Within DFT-PBE, a (112̄0)-oriented surface of BaYbPBr (space group R3m) (6.7 Å thick) is found to have a surface formation energy of 0.6 J/m2.
A (001)-oriented surface of indium monoantimonide (space group Pa3̄) (7.9 Å thick) was studied in DFT-PBEsol, where its surface formation energy equals 0.3 J/m2.
Within PW91, a (110)-oriented surface of ordered Hf₀.₅Ti₀.₅C (space group P4/mmm) (6.7 Å thick) (remark: doubtful: it includes the strain energy of another functional's geometry) is found to have a surface formation energy of 1.6 J/m2.
A (100)-oriented surface of CoNiGeSi (space group P2₁) (9.1 Å thick) was studied in DFT-PBE, where its surface formation energy equals 0.9 J/m2.
Within PET-OMAD-S (machine-learned potential), the (100) surface of TiPtSiGe (space group Pmn21) (7.2 Å film) is found to have a surface formation energy of 1.6 J/m2.
Within DFT-PBEsol, a (010)-oriented surface of intermetallic MnFeCo₂ (space group Imm2) (8.0 Å thick) is found to have a surface formation energy of 2.6 J/m2.
Within revPBE, a (110)-oriented surface of anatase-type zirconium(IV) oxide (7.1 Å thick) (remark: doubtful: it includes the strain energy of another functional's geometry) is found to have a surface formation energy of 1.5 J/m2. Experimentally, ZrO2 (amorphous) has a mean surface energy of 0.5 J/m² (surface in air, drop solution calorimetry).
A (110)-oriented surface of L21 CrFe₂Al (7.9 Å thick) was studied in MACE-MPA-0 (machine-learned potential), where its surface formation energy equals 2.1 J/m2.
Within PET-OMat-S (machine-learned potential), a (110)-oriented surface of VMnN (vanadium manganese nitride) (space group I4₁md) (7.0 Å thick) is found to have a surface formation energy of 2.1 J/m2.
The (110) surface of Cr (space group Im-3m) (6.0 Å film) was studied in DFT-PBE (remark: doubtful), where its surface formation energy equals 3.4 J/m2. As measured, Cr (bcc, Im-3m) has a mean surface energy of 2.2 J/m².
Within optB86b-vdW, the (110) surface of fluorite-type PtAl2 (space group Fm-3m) (6.3 Å film) (remark: doubtful: it includes the strain energy of another functional's geometry) is found to have a surface formation energy of 1.6 J/m2.
A (100)-oriented surface of theta-Al₂Cu (space group I4/mcm) (8.9 Å thick) was studied in PW91 (remark: doubtful: it includes the strain energy of another functional's geometry), where its surface formation energy equals 1.4 J/m2.